| formula | case | theory | remark | ¹¹⁵In NQCC (C_Q) [MHz] |
|---|---|---|---|---|
| amorphous form of InGaZnO₄ | In atom (bonded to 5 O; 3.58 Å from the defect) at interstitial H (charge +1; as a hydroxyl; nearest metals Ga at 2.4 Å, Ga at 2.7 Å, Zn at 2.7 Å, Ga at 2.8 Å and Ga at 3.2 Å) | LAK on r2SCAN geometries | such values missed their lab check, which had only other elements; a learned potential made the glass; includes a lasting rearrangement of the glass | -211 |